DFT results

Compound, Space group, Method, Result
Au2PtIrBa6, R3, DFT-r2SCAN, field gradient Vzz (Ir) -1.22 ×10²¹ V/m²; field gradient's asymmetry (Ir) 0.00; quadrupole coupling size (Ir) 24.1 MHz; highest NQR line (Ir) 12.0 MHz; field gradient Vzz (Pt) -1.68 ×10²¹ V/m²; field gradient's asymmetry (Pt) 0.00
AuCu3Y4, Pmm2, DFT-r2SCAN, field gradient Vzz (Au) 22.8 ×10²¹ V/m²; field gradient's asymmetry (Au) 0.91; quadrupole coupling size (Au) 301 MHz; highest NQR line (Au) 170 MHz
ZnIrMg6, I4/mmm, DFT-r2SCAN, field gradient Vzz (Ir) -6.27 ×10²¹ V/m²; field gradient's asymmetry (Ir) 0.00; quadrupole coupling size (Ir) 124 MHz; highest NQR line (Ir) 61.8 MHz
Sr2GdIrO6, P21/c, DFT-r2SCAN, field gradient Vzz (Ir) 8.38 ×10²¹ V/m²; field gradient's asymmetry (Ir) 0.99; quadrupole coupling size (Ir) 165 MHz; highest NQR line (Ir) 95.1 MHz
Ir2Ni2W, C2/m, DFT-r2SCAN, field gradient Vzz (Ir) -8.24 ×10²¹ V/m²; field gradient's asymmetry (Ir) 0.48; quadrupole coupling size (Ir) 163 MHz; highest NQR line (Ir) 84.3 MHz
IrPb2SrO6, P2_1/c, DFT-r2SCAN, field gradient Vzz (Ir) -8.09 ×10²¹ V/m²; field gradient's asymmetry (Ir) 0.26; quadrupole coupling size (Ir) 160 MHz; highest NQR line (Ir) 80.7 MHz
AuLa2Ge3, C2/m, DFT-r2SCAN, field gradient Vzz (Au) 9.86 ×10²¹ V/m²; field gradient's asymmetry (Au) 0.15; quadrupole coupling size (Au) 130 MHz; highest NQR line (Au) 65.4 MHz
AuPd2RhSc4, R-3m, DFT-r2SCAN, field gradient Vzz (Au) -0.39 ×10²¹ V/m²; field gradient's asymmetry (Au) 0.00; quadrupole coupling size (Au) 5.17 MHz; highest NQR line (Au) 2.59 MHz